Computed values

formula & symmetry & case & method & result \\
\hline
LaY$_4$Au$_5$ & #123 & - & PET-OMat-S (machine-learned potential) & incompressibility 78 GPa \\
Y$_3$Au$_4$Ga$_2$ & #12 & (110) surface plane, 8.2 Å thick & optB88-vdW & work function Φ 3.81 eV \\
Cs4TeHI & I4mm & (100) surface, 11.3 Å film & r²SCAN & specific surface energy 0.17 J/m^2 \\
Au2Cu3InSn6 & Cm & - & r2SCAN+D3(BJ)+SOC & density of states within about 0.4 eV of the Fermi energy 0.342 states/eV per atom \\